## diamond-cubic germanium (Fd-3m, #227), I on a lattice site (I_{Ge}), net charge +1 e
r2SCAN results
remark: rough, as its electronic state depends on the k-points; sensitive to a small gap between the defect's levels
on-site force constant of I (softest direction): 2.6 eV/Å²
on-site force constant of I (intermediate direction): 2.6 eV/Å²
on-site force constant of I (stiffest direction): 3.1 eV/Å²